DFT results

formula	space group	system	method	remark	result
chalcopyrite-type NaPN₂	-	-	AFQMC on cohesion (against r²SCAN)	-	cohesive energy correction ΔE_coh from AFQMC 0.03 eV atom⁻¹
V3BrF7	P42/mmc	-	r²SCAN+U	-	total magnetic moment per atom 0.64 μB per atom
WMnZn₂S₆	P1, No. 1	-	r²SCAN+rVV10	-	calculated bandgap 0.00 eV
VSi₆C₆HS₂	P3m1, No. 156	double counting: fixed, bands: r2scan, kelvin: 600	r²SCAN+DMFT at 600 K with a fixed double counting, paramagnetic	-	DMFT spectral gap in the paramagnetic state 0.0 eV; mass enhancement m*/m from DFT+DMFT 1.26; linear specific-heat coefficient γ (DMFT, per f.u.) 7.3 mJ/(mol K²); maximum single-axis long-lived local moment of the paramagnetic phase from DMFT 0.30 Bohr magnetons; largest single-axis instantaneous local moment from dynamical mean-field theory 1.79 Bohr magnetons
VOsO₄	I4₁md, No. 109	-	r²SCAN+U	-	largest altermagnetic band splitting 0.43 eV; avg. altermagnetic splitting ΔE_avg 0.112 eV; E(lowest non-altermagnetic order) − E(lowest altermagnetic order) 6.6 meV per magnetic atom
TiCrAs	P-62m	-	linear response in PBEsol	-	electron-phonon coupling constant λ 0.27
CuYBaO₃	C2/m, No. 12	-	r²SCAN	-	E_form -2.64 eV atom⁻¹
SnTl₂S₂	Fddd, No. 70	(011) slab	GGA-PBEsol	perhaps lowered by a distortion	surface formation energy 0.20 J/m^2
SnV	P6/mmm, No. 191	-	r²SCAN	-	E_form -0.12 eV atom⁻¹
Sr₈Se₅S₂	I4/mmm, No. 139	start: r²SCAN	G₀W₀@r²SCAN	-	lowest direct E_g^QP (G0W0 from r2SCAN) 1.66 eV; lowest direct bandgap relative to the fundamental bandgap (one-shot GW from r2SCAN) 0.32 eV
BeMn₃Nb₂	P6₃/mmc, No. 194	double counting: fixed, bands: pbesol, kelvin: 600	PBEsol+DMFT at 600 K with a fixed double counting, paramagnetic	-	DMFT spectral gap in the paramagnetic state 0.0 eV; mass enhancement m*/m from DFT+DMFT 1.88; linear specific-heat coefficient γ (DMFT, per f.u.) 35.2 mJ/(mol K²); maximum single-axis long-lived local moment of the paramagnetic phase from DMFT 0.83 Bohr magnetons; largest single-axis instantaneous local moment from dynamical mean-field theory 2.22 Bohr magnetons
Zr₂Y₂O₂N₂I₃F	P-3m1, No. 164	-	r²SCAN+rVV10	-	total magnetic moment per atom 0.00 μB per atom
HfPaRb₂Te₆	Fm-3m, No. 225	-	r²SCAN+rVV10	-	calculated bandgap 0.00 eV
RuGdO₄	Pca2₁, No. 29	-	r²SCAN	-	largest site-resolved magnetic moment 6.83 Bohr magnetons; saturation magnetization 0.00 T; ferromagnetic stabilization energy relative to the lowest competing magnetic order -80 meV per magnetic atom
CoSiTe4	P1	-	r²SCAN+rVV10	the magnetic order is undecided	total magnetic moment per atom 0.01 μB per atom
BaRbAs	F-43m, No. 216	-	r²SCAN	-	G 9 GPa; Young's modulus of elasticity 24 GPa